Compound  Case  Theory  Remark  Result
amorphous Ga-Zn oxide (Ga:Zn = 2:1)  O atom (bonded to 2 Ga and 1 Zn; to 2 Ga and 2 Zn without the defect; 2.90 Å from the defect) at an O vacancy (charge 0; the missing O was bonded to 2 Ga and 1 Zn; nearest metals Ga at 1.4 Å, Ga at 1.6 Å, Zn at 2.4 Å, Ga at 3.1 Å and Ga at 3.3 Å)  HSE06 on r2SCAN geometries  such values missed their lab check; a learned potential made the glass  nuclear quadrupole coupling constant C_Q of ¹⁷O 4.32 MHz
a-In-Ga-O (cation ratio In:Ga = 2:1)  O atom (bonded to 3 In and 1 Ga; 2.63 Å from the defect) at interstitial H (charge -1; as H on metal; nearest metals Ga at 1.7 Å, In at 2.2 Å, In at 2.8 Å, Ga at 2.9 Å and Ga at 3.1 Å)  DFT-r2SCAN  such values missed their lab check; a learned potential made the glass; the structure isn't a minimum in HSE06; usually not the lowest form at this charge  nuclear quadrupole coupling constant C_Q of ¹⁷O 2.94 MHz; asymmetry ηQ of the quadrupole coupling tensor 0.14
a-In-Zn-O (cation ratio In:Zn = 5:1)  O atom (bonded to 2 In and 2 Zn; 2.66 Å from the defect) at interstitial H (charge -1; as H on metal; nearest metals In at 1.9 Å, In at 2.0 Å, In at 2.9 Å, Zn at 3.1 Å and Zn at 3.4 Å)  LAK on r2SCAN geometries  such values missed their lab check; a learned potential made the glass; usually not the lowest form at this charge  nuclear quadrupole coupling constant C_Q of ¹⁷O -1.86 MHz
a-InGaZnO (In:Ga:Zn = 5:1:3)  O atom (bonded to 3 In and 1 Zn; 3.10 Å from the defect) at an O vacancy holding one H (charge -1; as H on metal; the missing O was bonded to 2 In, 1 Ga and 1 Zn; nearest metals Ga at 1.8 Å, In at 2.1 Å, In at 2.2 Å, Zn at 2.2 Å and In at 3.5 Å)  DFT-r2SCAN  such values missed their lab check; a learned potential made the glass; it may ionize in a larger cell; metals trap two of the electrons, and in HSE06 such forms are almost never as stable as charge +1  nuclear quadrupole coupling constant C_Q of ¹⁷O -1.66 MHz; asymmetry ηQ of the quadrupole coupling tensor 0.77